Simulation summary

compound; space group; theory; result
LiSc3I8; R-3m; r²SCAN+rVV10; "electrons per atom (filled shells, Sc 3d) 1.8; band centre from the Fermi level (filled shells, Sc 3d) -3.21 eV; electrons per atom (filled shells, I 5p) 5.4; band centre from the Fermi level (filled shells, I 5p) -4.41 eV"
HgIr(PO4)2; C2/m; r²SCAN; "electrons per atom (filled shells, O 2p) 5.0; band centre from the Fermi level (filled shells, O 2p) -4.73 eV"
IrNb3(PO4)6; R3; r²SCAN; "electrons per atom (filled shells, Ir 5d) 7.0; band centre from the valence band top (filled shells, Ir 5d) -1.84 eV; electrons per atom (filled shells, Nb 4d) 2.5; band centre from the valence band top (filled shells, Nb 4d) -6.76 eV; electrons per atom (filled shells, P 3p) 1.0; band centre from the valence band top (filled shells, P 3p) -7.37 eV"
LaPtIn6; P4/mmm; r²SCAN; "electrons per atom (filled shells, La 5d) 1.9; band centre from the Fermi level (filled shells, La 5d) -2.20 eV; electrons per atom (filled shells, La 4f) 0.2; band centre from the Fermi level (filled shells, La 4f) -1.01 eV; electrons per atom (filled shells, Pt 5d) 9.0; band centre from the Fermi level (filled shells, Pt 5d) -3.68 eV"
SrAg3In; Cm; r²SCAN; "electrons per atom (filled shells, Ag 4d) 9.9; band centre from the Fermi level (filled shells, Ag 4d) -4.96 eV; electrons per atom (filled shells, In 5s) 1.5; band centre from the Fermi level (filled shells, In 5s) -5.60 eV; electrons per atom (filled shells, In 5p) 2.8; band centre from the Fermi level (filled shells, In 5p) -2.10 eV"
BaSrAuZn; Amm2; r²SCAN; "electrons per atom (filled shells, Ba 5p) 6.0; band centre from the Fermi level (filled shells, Ba 5p) -14.24 eV; electrons per atom (filled shells, Au 5d) 9.8; band centre from the Fermi level (filled shells, Au 5d) -4.64 eV; electrons per atom (filled shells, Zn 3d) 10; band centre from the Fermi level (filled shells, Zn 3d) -7.45 eV"
Nb2Pd8As; Immm; r²SCAN; "electrons per atom (filled shells, As 4p) 3.5; band centre from the Fermi level (filled shells, As 4p) -5.32 eV"
CuSbTe; C2/m; r²SCAN+rVV10; "electrons per atom (filled shells, Cu 3d) 9.8; band centre from the Fermi level (filled shells, Cu 3d) -3.14 eV; electrons per atom (filled shells, Sb 5s) 1.8; band centre from the Fermi level (filled shells, Sb 5s) -9.73 eV; electrons per atom (filled shells, Sb 5p) 3.1; band centre from the Fermi level (filled shells, Sb 5p) -3.84 eV"